Calculated properties

r²SCAN run on Sr₃MoN₄ [No. 15], neutral N monovacancy, at (0.05, 0.22, 0.38), Wyckoff 8f, μ_N at the N-rich limit finished: defect formation energy (no ionic relaxation) = 3.26 eV, change in net magnetisation = 1 μ_B
HSE06 run on ZnBeSe2 [P-4m2], (100) surface, ending in BeSe over ZnSe, from the bulk band edges finished: CBM depth below vacuum = 2.86 eV
r2SCAN with HSE06 band edges run on half-Heusler ScAuSn [No. 216], Au monovacancy, Δμ at the growth limit of lowest defect ΔHf finished: formation energy (EF = Eg/2) = 0.84 eV
r²SCAN run on ordered ferroelectric HfZrO₄, interstitial P (Pᵢ) diffusion, charge state +5 (remark: r2SCAN's barrier changed by -0.33 eV from the smaller supercell to the larger, so it may not be converged in the cell's size) finished: migration barrier height along [1 0 0] = 1.54 eV, upper-bound migration barrier for 2D percolation within the (0 1 0) plane = 1.95 eV, upper limit of the migration energy for three-dimensional diffusion = 3.38 eV
r²SCAN run on BaCa₂MgSi₂O₈ [No. 147] finished: minimum Si–O interatomic distance = 1.60 Å, minimum Mg–O interatomic distance = 2.07 Å, minimum Ca–O interatomic distance = 2.26 Å, minimum Ba–O interatomic distance = 2.79 Å
r²SCAN run on LaMgGe(100) [No. 129], half a plane of LaMgGe termination above LaMgGe finished: outward shift δz of outer Mg atoms with respect to mid-slab = -0.05 Å, outward shift δz of outer La atoms with respect to mid-slab = -0.19 Å, outward shift δz of outer Ge atoms with respect to mid-slab = -0.23 Å
r2SCAN with HSE06 band edges run on CuScHfSe4 [Imma], Hf on Sc's site (remark: further charges may be stable) finished: donor level (+1/0) above Ev = 0.58 eV, donor ionization energy (+1/0) = 0.01 eV
r2SCAN+rVV10 run on MgGa₂TeSe₃(001) [No. 1], half a plane of Te termination above Se and, on the other side, half a plane of Te termination above Ga finished: mean specific surface energy = 0.86 J m⁻², mean direction-averaged surface stress (tensile positive) = 0.5 N/m
DD-RSH-CAM run on Sr₂GaAlSe₅ [No. 36], Si dopant on a Ga site finished: transition level (+1/−1) above Ev = 2.47 eV, transition level (+1/−1) below Ec = 0.18 eV
r2SCAN+rVV10 with HSE06 band edges run on Cd₄Te₃S [No. 31], S-on-Cd antisite defect, at (0, 0.83, 0.46), Wyckoff 2a (remark: further charges may be stable) finished: zero-phonon line energy E_ZPL for capture of a hole by the defect with charge -2 = 1.07 eV, dFC (hole capture, initial charge state -2) = 0.24 eV, mean energy of the phonons coupled to hole capture by a centre of charge -2 = 13 meV, lower-bound estimate of the Huang–Rhys parameter S for hole trapping in charge state -2 = 19.2, classical hole capture barrier (q = -2) = 0.70 eV, emission peak energy for radiative hole capture in charge state -2 = 0.82 eV
r²SCAN run on orthorhombic MgSiN₂, self-trapped hole (STH) finished: stabilisation energy of the self-trapped state = 0.12 eV, level position above the VBM = 0.74 eV, lattice deformation energy = 0.62 eV, hopping barrier = 0.05 eV
r2SCAN+rVV10 run on Cs₆GaSb₃(10-1) [No. 11], Cs termination above 2 Cs, Sb, Cs and 2 Sb finished: surface energy = 0.24 J m⁻²
r2SCAN+rVV10 with HSE06 band edges run on Ba₂TeSe₂ [No. 139], S dopant on a Se site, Δμ at the growth limit of lowest defect ΔHf (remark: further charges may be stable) finished: formation energy (EF = Eg/2) = 0.08 eV
r²SCAN run on SrCaCu2As2 [P-3m1], (0001) surface, ending in half a plane of Sr over CuAs (remark: The ionisation energy lies outside the usual range, so it may be wrong) finished: work function Φ = 2.13 eV
RPA+ on r2SCAN's orbitals run on zinc-blende GaAs, interstitial Ag (Agᵢ) diffusion, charge state +1 finished: migration energy Em for 3D transport = 0.31 eV
r2SCAN with HSE06 band edges run on MgGa₂O₄ [No. 91], N dopant on an O site, Wyckoff position 8d at (0.26, 0.49, 0.99), chemical potential limit that minimizes the defect formation energy finished: formation energy (EF = Eg/2) = 2.54 eV